Calculated properties

the reaction BN(C(CH3)(NCH3))(CH3)* → Me-amd* + B* on Rh(111), Me-amd: N,N'-dimethylacetamidinate by r²SCAN+rVV10//rev-vdW-DF2 (remark: the same calculation in rev-vdW-DF2 missed its lab check; the slab's lower magnetic state isn't used) → Ea from the adsorbed reactant 1.37 eV
gaseous SeCl(OMe), name: chloro(methoxo)selenium by ωB97X-D3(BJ) → zero-point energy correction 1.191 eV, lowest harmonic vibrational frequency 104 cm⁻¹, maximum harmonic vibrational wavenumber 3160 cm⁻¹
rutile TiO2 with 1 Zn for Ti and 2 Sb for Ti in 8 formula units, lowest arrangement found, stress-free, space group Imm2, the ideal rutile cell's axes a ≤ b by r²SCAN+rVV10 (remark: this method missed its lab check; the cell is polar, so this may be a frozen ferroelectric's response; undoped rutile TiO2 comes out much too soft) → soft-mode frequency ωs in the a direction 47 cm⁻¹, soft-mode frequency (E ∥ b) 47 cm⁻¹, frequency of the c-polarised soft phonon 237 cm⁻¹, fractional soft-mode contribution to ε_ion along a 0.68, Δε_soft/ε_ion along b 0.68, relative weight of the soft mode in the phonon part of the permittivity (E ∥ c) 0.22
Si-doped tetragonal ZrO2 (P42/nmc) with 9.38% of the cation sites substituted, zero pressure, one Zr29Si3O64 SQS by LDA (remark: the same calculation in r2SCAN+rVV10 missed its lab check; the cell is held, and may deform if free) → average low-frequency dielectric constant at constant strain 31.9, lowest principal low-frequency permittivity at constant strain, electronic plus ionic 28.4, intermediate principal static dielectric constant at constant strain 31.4, largest principal static dielectric constant at fixed strain 35.8
SiI3CH2CHCH2 adspecies on the Si-terminated (011) surface of IrSi (cell axes b < a < c) by rev-vdW-DF2 (remark: this method missed its lab check on binding energies) → harmonic Gibbs free energy of adsorption at 10 Pa and 200 °C 0.01 eV, harmonic Gibbs free energy of adsorption at 10 Pa and 300 °C 0.34 eV, harmonic Gibbs free energy of adsorption at 10 Pa and 400 °C 0.67 eV
F2 adsorbed on bare anatase TiO2(101), coverage 0.86 per nm², intact by rev-vdW-DF2//r²SCAN+rVV10 (remark: not checked against measurements; at best metastable, as a reacted form is lower in r2SCAN+rVV10) → adsorption energy, negative when adsorption is favourable -0.26 eV
gas-phase ligand-exchange reaction TiBr4 + Al(CH3)2Cl → TiBr3Cl + Al(CH3)2Br by collision-limit rate theory on ωB97M-V//ωB97X-D3(BJ) (remark: not checked against measurements; no saddle was found, and the real rate may be far lower) → log10 of an upper limit on the rate constant (cm³ molecule⁻¹ s⁻¹) at 100 °C in the high-pressure limit -9.7, log10 of an upper limit on the rate constant (cm³ molecule⁻¹ s⁻¹) at 200 °C in the high-pressure limit -9.6, log10 of an upper limit on the rate constant (cm³ molecule⁻¹ s⁻¹) at 300 °C in the high-pressure limit -9.6, log10 of an upper limit on the rate constant (cm³ molecule⁻¹ s⁻¹) at 400 °C in the high-pressure limit -9.5
gas-phase dissociation GeH2(OMe)2⁻ → GeH2(OMe) + OCH3⁻ by ωB97M-V//ωB97X-D3(BJ) (remark: not checked against measurements; the ion is at best metastable) → dissociation energy D_0 1.94 eV